First-principles data

ωB97M-V/C-PCM//B3LYP-D4 gives the O-O-bond-conserving cleavage of the Si-N bond of Si(NHSiH3)2(NH2)-NHSiH3 by anionic HO2⁻ in water (cluster model of silicon nitride) (3 added explicit waters, c(etchant) = 1 mol/L, along the associative path) (remark: this method missed its lab check) a ΔGRC relative to isolated reactants (T = 25 °C) of 10.4 kJ/mol, a first transition-state free energy referenced to the reactants at infinite separation (silicon–oxygen bond formation, 25 °C) of 41.7 kJ/mol, a Gibbs free energy at 25 °C of adduct intermediate Int1 referenced to the infinitely separated reactants of 22.7 kJ/mol, a ΔG(separated reactants → TS2) at 25 °C (H transfer) of 52.5 kJ/mol, a ΔG(IM2) relative to isolated reactants (adduct, T = 25 °C) of 52.6 kJ/mol and a G_rel of the 3rd TS (Si-N bond-breaking step, T = 25 °C, zero at isolated reactants) of 57.1 kJ/mol. ωB97M-V/SMD//B3LYP-D4 gives the aqueous cleavage of the Sn-O bond of Sn(OH)3-OZn(OH)(H2O)2 (a cluster model of an oxide of In, Ga, Zn or Sn, such as IGZO or ITO) by HF with H3O⁺ (3 further explicit waters, etchant at 1 mol/L, its parts already together, a path on which the metal first binds the new group) (remark: this method missed its lab check; includes the metal's uptake of water; the metal may hold too few waters; forms with a further bridge, which can be much lower, were left out) a ΔGRC relative to isolated reactants (T = 25 °C) of -165.9 kJ/mol, a first transition-state free energy referenced to the reactants at infinite separation (tin–fluorine bond formation, 25 °C) of -135.1 kJ/mol and a Gibbs energy of the 2nd intermediate with respect to the infinitely separated reactants at 25 °C (bond retained, new group other than water coordinated to the metal) of -163.4 kJ/mol. optB88-vdW//rev-vdW-DF2 gives the reaction Ru(CH3)Cp(CO)2* → Ru(CH2)Cp(CO)2* + H* on Ru(0001) precovered with 1.9 (Cp) per nm² (1.59 nm² cell) (remark: the same calculation in rev-vdW-DF2 missed its lab check on clean surfaces' barriers; the clean surface's value is doubtful) a difference in gas-referenced transition-state energy between the covered and clean surfaces (covered − clean) of 0.18 eV. DFT (r2SCAN) predicts that substitutional S on the P site at the In-core 30° Shockley partial in cubic InP (F-43m, cubic) (Burgers vector 1/6⟨112⟩, line along ⟨110⟩, glide plane (111), core structure: glide set, with its core atoms paired along the line, one defect per 16.7 Å of line) (remark: this method missed its lab check in Si; includes the potential of a charged line, which depends on the cell) has a segregation energy to the dislocation with EF at VBM + 0.56 eV, sign chosen so that positive means attraction of 0.37 eV and a segregation energy to the dislocation with EF at VBM + 1.01 eV, sign chosen so that positive means attraction of 0.37 eV. RPBE gives C at a vacancy of Cu near Cu on Al's site in trigonal Cu2Al3 (P-3m1, trigonal) (replacing one 1a Al atom) (remark: not checked against measurements; may depend on the cell's size) a formation energy referenced to interstitial C beside a vacancy on the 1an Al site of -1.49 eV. HSE06 on r2SCAN geometries predicts that an O atom (bonded to 3 In and 1 Ga; 3.98 Å from the defect) at an O vacancy (charge +2; the missing O was bonded to 1 In, 1 Ga and 1 Zn; nearest metals Ga at 1.9 Å, Zn at 2.0 Å, In at 2.6 Å, Ga at 3.3 Å and Ga at 3.3 Å) in In-Ga-Zn oxide (amorphous, 2:1:2 metal atomic ratio) (remark: such values missed their lab check; a learned potential made the glass; includes a lasting rearrangement of the glass) has a ¹⁷O C_Q of -2.76 MHz. DFT-LDA predicts that rs-BaO (16-f.u. supercell, 2 Ba replaced with Ca) (one quasi-random cell, stress-free, space group Fmm2, pseudocubic axes a ≤ b ≤ c, single domain at 0 K and fixed strain) (remark: the same calculation in r2SCAN+rVV10 missed its lab check; a very soft mode makes the permittivity uncertain along one axis; functionals disagree on whether it's polar; the cell is polar, so this may be a frozen ferroelectric's response) has an average static permittivity ⟨εs⟩ of 133, a static dielectric tensor component εaa of 181, a static relative permittivity along the b axis of 181 and a static permittivity parallel to the c axis of 35.9. ωB97M-V//ωB97X-D3(BJ) predicts that the gas-phase dissociation TePh2⁻ → TePh + Ph⁻ (remark: not checked against measurements; the ion is at best metastable) has a fragmentation energy at 0 K of 1.47 eV.